Crystal & Symmetry & Case & Functional & Remark & Lowest optical phonon frequency at Γ (imaginary shown as negative) [cm⁻¹] \\
\hline
Mg$_{2}$LaAg & F$\bar{4}$3m & - & SevenNet-l3i5 (machine-learned potential) & - & 71.03 \\
Sn2Si3C3 & Pm & +1% biaxial strain in the (100) plane & PET-MAD-S 1.6 (machine-learned potential) & - & 66.25 \\
Mg$_{4}$ZnCd$_{3}$Ga$_{4}$ & P$\bar{4}$3m & - & HSE & - & 50.38 \\
Si5C3 & R3m & +1% uniaxial strain along [0001] & Tersoff (force field) & - & 128.8 \\
Pb$_{2}$SSe & C2/m & - & GGA-PBEsol & - & 40.21 \\
MgAu$_{2}$Se$_{4}$ & I4$_{1}$/a & - & GGA-PBEsol & - & 52.40 \\
Mn$_{2}$InGa & P4/mmm & - & r²SCAN & doubtful & 89.14 \\
Rb$_{3}$TeF & Pm$\bar{3}$m & +1% biaxial strain in the (001) plane & HSE & - & 44.69 \\